Compound; Case; Method; Remark; Initial-state ΔBE(Zn 1s) vs. the Zn mean in the defect-free film [eV]; Initial-state ΔBE(Zn 1s) vs. the same atom without the defect [eV]
amorphous InGaZnO4 of low density (5.53 g/cm³); "Zn atom (bonded to 4 O; 3.34 Å from the defect) at interstitial H (charge -1; as H on metal; nearest metals In at 1.9 Å, In at 2.0 Å, Zn at 2.2 Å, Ga at 3.2 Å and Zn at 3.3 Å)"; DFT (r2SCAN); "not checked against measurements; a learned potential made the glass; usually not the lowest form at this charge; without the cell's charged background, about 0.2 eV higher per unit of positive charge; with the core hole its sign may differ"; -0.26; -0.05